First-principles data

At the HSE06 level, P substituting for O in FrSbO3 (R-3) (1 in 18) shows a calculated widest band gap in the vicinity of the Fermi level of 2.248 eV, a calculated energy gap between occupied and unoccupied states of 2.248 eV, a total magnetic moment per cell of 1 μ_B and a largest local spin magnetic moment μ_spin of 0.594 μ_B.